First-principles data

Mg₃TaO₅ in Pmma
functional: r²SCAN
volume: 10.8 Å^3/atom

MgNi₂Bi in P3
functional: r²SCAN+rVV10
volume: 17.2 Å^3/atom

ordered CuI₀.₅Br₀.₅ in C2/m
functional: r²SCAN
volume: 28.7 Å^3/atom

In7Ge3 in P-3
functional: GGA-PBEsol
volume: 24.9 Å^3/atom

Ca₃TiOS₄ in Pca2₁
functional: r²SCAN
volume: 22.0 Å^3/atom

Cu₂Hg₂SiSe₅ in P-3m1
functional: r²SCAN+rVV10
volume: 21.1 Å^3/atom

CrSn₃P₄ in P1
functional: r²SCAN+rVV10
volume: 20.1 Å^3/atom

Fe₂IrB₂ in P4/mbm
functional: r²SCAN
volume: 9.8 Å^3/atom